Simulation summary

Compound & Space group & measured & Theory & Remark & Formation energy from the elements [eV per atom] \\
\hline
Bi$_2$F$_8$Zn & No. 12 & - & DFT (PBEsol) & - & -2.38 \\
AlBeInSSe$_3$ & No. 1 & - & r²SCAN+rVV10 & - & -0.94 \\
HfSi$_6$W$_2$ & No. 21 & - & DFT (PBEsol) & - & -0.45 \\
Pb$_3$SSe$_3$Zn & No. 38 & - & r2SCAN meta-GGA & - & -0.63 \\
Ta2GeSi3 & P4/nmm & - & r²SCAN+D3(BJ)-ATM+SOC & - & -0.34 \\
CsFeGeKTe$_4$ & No. 23 & - & r2SCAN meta-GGA & - & -0.59 \\
MgO$_8$P$_2$Si & No. 12 & - & r²SCAN+rVV10 & - & -2.69 \\
CsCaAs & P4/nmm & - & optB88-vdW & - & -1.00 \\
AlAu & No. 194 & AlAu (phase not stated): formation enthalpy = -77.4 kJ/mol (assumed ordered) & DFT (PBEsol) & - & -0.34 \\
AsCuNa$_2$S$_4$ & No. 121 & - & r2SCAN meta-GGA & - & -0.62 \\
ZrZnGa2 & P4/mmm & - & r2SCAN meta-GGA & - & -0.53 \\
Bi$_4$HfPt$_4$Ti$_2$ & No. 121 & - & DFT (PBEsol) & - & -0.53 \\
AlAuTe$_4$Zn$_2$ & No. 121 & - & DFT-LDA & doubtful: it includes the strain energy of another functional's geometry & -0.30 \\
ordered Mg$_{0.25}$Hg$_{0.25}$Zn$_{0.5}$Te & No. 8 & - & HSE06 hybrid DFT & - & -0.62 \\
BeTe$_2$Zn & No. 8 & - & mBEEF & doubtful: it includes the strain energy of another functional's geometry & -0.49 \\
Pt$_5$Ti & No. 65 & - & rev-vdW-DF2 & doubtful: it includes the strain energy of another functional's geometry & -0.62 \\